First-principles data

crystal	case	functional	remark	result
amorphous Si3N4 with 4.3 NH2 and 4.3 NH per nm²	reaction C5H7O2* + H2 → Hacac + H* at a full inhibitor layer of acetylacetone (enol) (bound by Hacac + NH2* → C5H7O2* + NH3; 3.4 per nm²), 1.16 nm² cell	r2SCAN+rVV10	one patch of a glass that a learned potential made; the slab has a lower form	net Bader charge of the reacting Si atom at the TS 3.20 e
single Si vacancy at the Si-terminated RhSi(001) surface (MnP type)	bulk-terminated, minimum-surface-energy termination	RPBE + transition-state theory with r2SCAN vibrations	the same calculation in r2SCAN missed its lab check on pure metals' adatoms; this ideal face wouldn't be stable in equilibrium	log10 of the defect diffusion coefficient along [010] in cm²/s at 300 °C -10.4